First-principles data

## Cs2PdBi2(010) surface (space group Cmcm), 22.7 Å film
r2SCAN+D3(BJ) results
VBM depth below vacuum: 2.38 eV

## Mo4WAl (space group C2/m)
DFT (r2SCAN) results
mean atomic volume: 15.5 A^3/atom

## FePd9Sn2 (space group P4/mmm), neutral oxygen interstitial defect, 24-atom cell
hybrid DFT (HSE06) results
total magnetization of the cell: 9.425 Bohr magnetons
largest on-site spin moment: 3.882 Bohr magnetons

## WPd2Ag (space group P4/mmm)
DFT (PBEsol) results
density of states within about 0.4 eV of the Fermi energy: 0.529 states/eV per atom
Hill-averaged shear modulus GH: 82.18 GPa
E_Hill: 216.8 GPa
elastic stiffness constant C11: 364.4 GPa
elastic stiffness constant C12: 94.10 GPa
elastic stiffness constant C13: 155.7 GPa